Computed values

Q: What does DFT (r2SCAN) give for a neutral Al vacancy (next to 10 Al and 2 Ni) in NiAl3 (Pmmm) (32-atom cell, Ni-rich) (remark: doubtful)?
A: The E_form is 0.0 eV.

Task: estimate the DFT (PBEsol) result for the neutral v_Ca defect in K3CaHP2O8 (C2/m) (60-atom cell, from the pure elements).
Answer: E_form 10.0 eV

Task: estimate the DFT (r2SCAN) result for the neutral S_P defect in NiPS (Pca21) (24-atom cell, from the pure elements).
Answer: E_form 0.4 eV

Task: estimate the MACE-MPA-0 (machine-learned potential) result for the neutral v_Pt defect (site 2 of 4) in HfPt4Se9Te (P3m1) (45-atom cell, from the pure elements) (remark: doubtful: it includes the strain energy of another functional's geometry).
Answer: E_form 2.1 eV